First-principles data

Within r²SCAN+rVV10+SOC, the (101) surface of Hg2SiTe4 (I-42m) (5.6 Å film) is found to have an ionisation energy of 5.4 eV.

Within r²SCAN+rVV10, Mo₃VTe₈ (Pmm2) is found to have a mean density of states in a window of roughly ±0.4 eV centred on EF of 0.325 states/eV per atom, a spin polarization near EF of -12.60 % and a highest spin magnetic moment among all atomic sites of 1.338 Bohr magnetons.

A neutral H vacancy (9-fold site) in GdH₃ (P3̄c1) (24-atom supercell) was studied in r2SCAN (remark: doubtful), where its spin polarization near EF equals 61.49 %.

Cd2Zn8Se3S5Te2 (C2) was studied in r2SCAN, where its E_f equals -0.8 eV/atom.

Neutral vanadium on the Ti site (site 2 of 2) in Ti₃V₂C₅ (C2/m) (30-atom supercell) was studied in rev-vdW-DF2, where its mean density of states in a window of roughly ±0.4 eV centred on EF equals 0.391 states/eV per atom.

A Ga atom occupying an Al lattice site (next to 6 Al, 4 Fe and 4 Ni) in Fe₂NiAl₃ (P4/mmm) (1 of 12 replaced) was studied in r2SCAN, where its mean density of states in a window of roughly ±0.4 eV centred on EF equals 0.667 states/eV per atom, its spin polarization near EF equals -53.87 %, its net spin magnetic moment per cell equals 3.796 Bohr magnetons and its highest spin magnetic moment among all atomic sites equals 0.615 Bohr magnetons.

Neutral Ge on the Si site (site 5 of 10) in SnGeSi₁₀ (P3m1) (48-atom supercell) was studied in r²SCAN+rVV10, where its calculated occupied-unoccupied gap equals 0.064 eV.

Within r²SCAN+D3(BJ), a neutral interstitial O atom in 1T-PtSe₂ (Se-rich limit, 27-atom supercell) is found to have a ΔEf of 0.0 eV.

Within PET-OMAD-S (machine-learned potential), a neutral Y vacancy (site 2 of 2) in CaY₂ZrP₄ (P2/m) (32-atom supercell, elemental reference states) is found to have a ΔEf of 7.1 eV.

W substituting for Cr in CrPt2Ni (P4/mmm) (25% W) was studied in r²SCAN+rVV10, where its mean density of states in a window of roughly ±0.4 eV centred on EF equals 0.830 states/eV per atom, its spin polarization near EF equals 27.77 %, its net spin magnetic moment per cell equals 11.7 Bohr magnetons and its highest spin magnetic moment among all atomic sites equals 3.244 Bohr magnetons.

Within PBEsol, the (101̄0) facet of ZrPtSi (P6₃mc) (3.6 Å thick) is found to have a work function φ of 4.8 eV.

Within LDA, the (10-11) surface of hcp Ru (P63/mmc) (10.2 Å film) (remark: doubtful: it includes the strain energy of another functional's geometry) is found to have a surface energy σ of 3.5 J m⁻².

A Sb atom occupying a S lattice site (site 3 of 7) in a sheet of W₅S₇Se₃ (1 of 14 replaced) was studied in HISS, where its calculated largest gap near EF equals 1.770 eV, its calculated occupied-unoccupied gap equals 0.518 eV, its net spin magnetic moment per cell equals 1 Bohr magnetons and its highest spin magnetic moment among all atomic sites equals 0.215 Bohr magnetons.

Within r²SCAN+SOC, a Ti atom occupying a Cu lattice site in L10 AuCu (1 of 16 replaced) is found to have a ΔE_sub of -0.8 eV.

A Zn atom occupying a Fe lattice site in awaruite (Ni₃Fe) (1 of 8 replaced) was studied in SevenNet-0 (machine-learned potential), where its ΔE_sub equals -0.3 eV.

Pu2O2ICl (P4mm) was studied in SevenNet-0 (machine-learned potential), where its V/N equals 21 Å3/atom.

An As atom occupying a Se lattice site in Sb₄SeTe₅ (R3m) (1 of 4 replaced) was studied in r²SCAN+D3(BJ), where its unit-cell parameter a equals 4.215 Å, its unit cell dimension c equals 60.85 Å, its average distance from the dopant site to its 3 nearest neighbors equals 2.795 Å and its volume change per atom equals -1.432 %.

The (112̄0) facet of La₂Ag₂SiSn (P3m1) (7.0 Å thick) was studied in PBEsol, where its calculated band gap equals 0.0 eV.

The (100) facet of TiCoGe₂ (P4/nmm) (5.5 Å thick) was studied in HSE06 (remark: doubtful: it includes the strain energy of another functional's geometry), where its surface energy σ equals 2.0 J m⁻².

SiGe₅O₁₂ (Cm) was studied in PBEsol, where its E_f equals -1.8 eV/atom.

Within HSE12, the (110) facet of TiNb (P4/mmm) (7.2 Å thick) (remark: doubtful: it includes the strain energy of another functional's geometry) is found to have a surface energy σ of 2.3 J m⁻².

Within r²SCAN+D3(BJ), OsO₂Cl₂ (Fmmm) is found to have a unit-cell parameter a of 5.238 Å, a lattice constant b of 5.240 Å, a unit cell dimension c of 13.85 Å, a density of 5.123 g/cm3, a ⟨dNN⟩ of 2.042 Å and an avg. NN distance (Cl) of 2.326 Å.

A neutral La-on-Ca antisite in Ca2LaFeO6 (R-3) (40-atom cell) was studied in HSE06 (remark: not the ground state), where its calculated largest gap near EF equals 1.700 eV, its calculated occupied-unoccupied gap equals 0.000 eV, its net spin magnetic moment per cell equals 11 Bohr magnetons and its highest spin magnetic moment among all atomic sites equals 2.922 Bohr magnetons.

Within SevenNet-0 (machine-learned potential), Al₂YBiO₆ (Cm) (remark: doubtful: the cell and its end members may not have kept one structure) is found to have an energy of mixing ΔE_mix (reference states: AlBiO₃ and AlYO₃, both in space group C2/m) of 44.87 meV per atom.